Calculated properties

With r2SCAN meta-GGA, we obtain for YZr₂Ga₂ (P4/mbm, no. 127) an Y atomic magnetic moment μ(Y) of 0.17 Bohr magnetons and a Zr atomic magnetic moment μ(Zr) of 0.23 Bohr magnetons.